Calculated properties

PET-MAD-S 1.6 (machine-learned potential) gives Pb2SnSe2Te (space group Imm2) (remark: without LO-TO splitting) an ω_max(Γ) of 121 cm^-1. DFT (PBEsol) predicts that a rhombohedral La2CCl(11-20) slab (space group R-3m) (thickness t = 5.7 Å) has an average distance from each atom to its closest neighbor of 2.575 Å, a film thickness t from the outermost nuclear positions of 3.952 Å and a minimum atomic pair distance r_min of 2.367 Å. PET-OMat-S+D3(BJ) (machine-learned potential) gives a neutral Y_{La} center in rhombohedral lanthanum yttrium aluminum oxide LaYAl2O6 (space group R32) (40-site supercell, all Δμ = 0 relative to the elemental phases) an energy of formation of 0.01 eV. r2SCAN+D4 predicts that trigonal Bi3Sb3Se4S2 (space group P3m1) has an average DOS within approximately ±0.4 eV of the Fermi level of 0.151 states/eV per atom.